| Compound | Space group | Theory | Lowest optical phonon at the zone centre (negative if imaginary) [cm⁻¹] | Mean lattice thermal conductivity at 300 K [W/(m K)] | Lattice thermal conductivity across the c axis at 300 K [W/(m K)] | Mean lattice thermal conductivity at 300 K with a single isotope of each element [W/(m K)] |
|---|---|---|---|---|---|---|
| In2Ga3N5 | I-4m2 | DFT (PBEsol) | 85.33 | 74.74 | 88.67 | 81.52 |